Formula & Symmetry & Theory & Remark & ΔH_f [eV/atom] \\
\hline
In3GaN2As2 & Cm & DFT-HSE06 & - & -0.05 \\
O1 Zr3 & #182 & DFT-PBEsol & - & -1.47 \\
Ag1 Al1 Mg2 & #194 & r2SCAN+SOC & doubtful: it includes the strain energy of another functional's geometry & -0.08 \\
K2 La2 S1 Se3 & #156 & DFT-PBEsol & - & -1.82 \\
Ge1 Mg2 P4 Pb1 & #82 & BLYP & - & -0.33 \\
C4 Mo1 Si2 W1 & #156 & DFT-r2SCAN & - & 0.12 \\
Ga2 Sr1 Te4 & #97 & r2SCAN+D3(BJ) & - & -0.87 \\
Ag2 Ge1 Pt1 Sr1 & #107 & DFT-PBEsol & - & -0.38 \\
SnTeS4 & P2/m & rVV10 & - & -0.26 \\
La2 Ni2 Sn1 & #71 & BEEF-vdW & - & -0.57 \\
Cd1 Cu2 Ge1 S3 Te1 & #8 & DFT-r2SCAN & - & -0.43 \\
stannite Cu2CdSiTe4 & I-42m & DFT-r2SCAN & - & -0.23 \\
Mg2Zn3S4Se & R3m & DFT-r2SCAN & - & -1.22 \\
α-BaZrP2O8 & - & r2SCAN+D3(BJ) & - & -3.10 \\
Pt2 S3 Se3 Zr1 & #156 & DFT (LDA) & doubtful: it includes the strain energy of another functional's geometry & -0.80 \\
Ga1 Ge1 La1 Rh2 & #107 & OFR2 & - & -0.90 \\
F4 Li2 Zn1 & #139 & PET-MAD-S 1.6 (machine-learned potential) & - & -2.72 \\
Be1 Hg3 S4 & #215 & DFT-PBEsol & - & -0.39 \\
Ba1 Bi1 I1 Sr1 & #160 & DFT-r2SCAN & - & -1.59 \\
ordered HgSe0.5S0.5 & #65 & DFT-HSE06 & - & -0.23 \\
Ag3 Al3 Ti2 & #6 & DFT (LDA) & doubtful: it includes the strain energy of another functional's geometry & -0.22 \\
Cs3 La2 S6 Sc1 & #8 & DFT-PBEsol & - & -1.83 \\
beta-Ti3Au & Pm-3n & r2SCAN+SOC & - & -0.44 \\
AgCdI3 & C2/m & SevenNet-0+D3(BJ) (machine-learned potential) & - & -0.68 \\